Computed values

1. Mg2Cd4S3Se3 in Cm: PBEsol (remark: doubtful) mean electron effective mass 0.26 electron masses
2. CdCuO2 in I-42d: PBEsol density of states within about 0.2 eV of the Fermi level 0.533 states/eV per atom, spin polarisation near the Fermi level -41.64 %, largest spin moment on one atom 0.541 μB
3. CsK2InCl6 in R-3: PBEsol volume 33.8 Å³ per atom
4. ordered GaAs0.4Sb0.6 in I-4m2: r2SCAN-L (remark: doubtful: it includes the strain energy of another functional's geometry) formation energy -0.27 eV per atom
5. ordered CoPSe0.5S0.5 in P2_1: HSE06 formation energy -0.52 eV per atom
6. Zr3MoSi2 in Cmmm: HSE06 formation energy -0.56 eV per atom
7. SrInP in P3m1: PBEsol bulk modulus 42 GPa
8. ZnSiPAs in Cc: PBEsol+D3(BJ) mean electron effective mass 0.34 electron masses
9. YLu3C2F4 in Cm: HSE06 computed band gap 1.86 eV
10. Tl2PtBr5Cl in I4mm: PBEsol (remark: doubtful) mean electronic relative permittivity 5.632, long-wavelength refractive index (mean over directions) 2.373
11. Ag2CdGeSeTe3 in Cm: PET-MAD-S 1.6 (machine-learned potential) volume 30.8 Å³ per atom
12. VRu2Si in Fm-3m, at 2.5 GPa: r2SCAN-L (remark: not the ground state) density of states within about 0.2 eV of the Fermi level 0.615 states/eV per atom, mean Fermi velocity 1.929 10⁵ m/s, spin polarisation near the Fermi level 96.57 %, largest spin moment on one atom 0.972 μB
13. ordered Ga0.25Al0.75Sb in R3m: PET-MAD-S 1.6 (machine-learned potential) volume 29.4 Å³ per atom
14. PbSe2 in Pa-3, +2.4% biaxial strain in the (111) plane: DD-RSH-CAM computed smallest direct gap 1.161 eV
15. Nb3Cu2 in I4/mmm: AM05 density of states within about 0.4 eV of the Fermi level 0.607 states/eV per atom
16. In2S2Se in I41md: PBEsol (remark: without LO-TO splitting) highest zone-center phonon frequency 339 cm⁻¹